Simulation summary

[HSE06 hybrid DFT] AgHfS4Y (001) [Imma, No. 74], outermost layer Hf2S4, subsurface Ag, from the bulk band edges: E_vac − E_VBM = 6.26 eV
[HSE06 hybrid DFT] beta-zinc diphosphide (001), outermost layer P, subsurface P and ZnP, from the bulk band edges: E_vac − E_VBM = 5.43 eV